DFT results

Tc4O11F6 (P-1) / r2SCAN+rVV10 with independent particles and HSE06's gap, where absorption reaches 1 per μm / photon energy at which the absorption coefficient reaches 1 μm⁻¹: 2.35 eV
Na2LiSb (sodium lithium antimonide) (P63/mmc) / r2SCAN with independent particles and r2SCAN's gap, where absorption reaches 1 per μm / photon energy at which the absorption coefficient reaches 1 μm⁻¹: 1.39 eV
magnesium germanium phosphide (P-4m2) / r2SCAN with independent particles and r2SCAN's gap, where absorption reaches 1 per μm (remark: by direct transitions alone, 0.30 eV above the indirect gap) / photon energy at which the absorption coefficient reaches 1 μm⁻¹: 0.87 eV
KNa7Be4I16 (potassium sodium beryllium iodide) (Pm), gap: HSE06, wavelength: 589, thickness: 500 / r2SCAN+rVV10 with independent particles and HSE06's gap, where absorption reaches 1 per μm / photon energy at which the absorption coefficient reaches 1 μm⁻¹: 5.16 eV